Simulation summary

Zn2SnO4 (P4122) with 12.5% of the Sn sites occupied by Zr (1.5×10²¹ cm⁻³), periodically doped with neutral impurities, r2SCAN cell parameters from before doping, excluding SOC / TASK on r2SCAN geometries (remark: not checked against measurements) / center of gravity of the zirconium d level in the conduction band referenced to the valence band maximum: 5.76 eV / offset from the valence band maximum to the low-energy edge of the zirconium d resonance in the conduction band: 5.30 eV / top of the Zr-derived d level resonant in the conduction band, referenced to Ev: 6.20 eV / fractional occupation of the Zr d level in the conduction band: 0.0 % / projection of the conduction-band Zr d level onto the Zr atom: 57 %
GaN in the P63mc structure containing 6.1×10²⁰ zirconium impurities per cubic centimeter on 1.39% of the gallium lattice positions, periodically doped with neutral impurities, r2SCAN cell parameters from before doping, excluding SOC / DFT-r2SCAN (remark: not checked against measurements) / center of gravity of the zirconium d level in the conduction band referenced to the valence band maximum: 4.17 eV / offset from the valence band maximum to the low-energy edge of the zirconium d resonance in the conduction band: 3.90 eV / top of the Zr-derived d level resonant in the conduction band, referenced to Ev: 4.77 eV / fractional occupation of the Zr d level in the conduction band: 0.0 % / projection of the conduction-band Zr d level onto the Zr atom: 52 %